Calculated properties

Q: What does r2SCAN+rVV10 give for 2-atom Fe cluster on α-cristobalite SiO2(101) with 4.9 F per 100 Å² (remark: this method missed its lab check; reactions weren't searched for, so a lower one may exist)?
A: The energy of a form that breaks surface bonds, relative to the lowest intact form is -0.35 eV.

Task: estimate the r2SCAN+rVV10 result for a 3-atom Ni cluster on TiN(111) terminated by a complete F layer at the positions of the next N layer (remark: an idealized termination; this method missed its lab check; reactions weren't searched for, so a lower one may exist).
Answer: energy of a form that breaks surface bonds, relative to the lowest intact form -2.80 eV